Calculated properties

Task: estimate the r²SCAN result for the Cu-Ni-Al compound CuNiAl<sub>2</sub> (No. 123) (remark: doubtful: it includes the strain energy of another functional's geometry).
Answer: energy of mixing ΔE<sub>mix</sub> (reference states: NiAl and CuAl, both in space group Pm-3m) -38.72 meV per atom

Task: estimate the GGA-PBEsol result for the Cu-Ni-Al compound CuNi<sub>3</sub>Al<sub>4</sub> (No. 229) (remark: doubtful: it includes the strain energy of another functional's geometry).
Answer: energy of mixing ΔE<sub>mix</sub> (reference states: NiAl and CuAl, both in space group Pm-3m) -22.29 meV per atom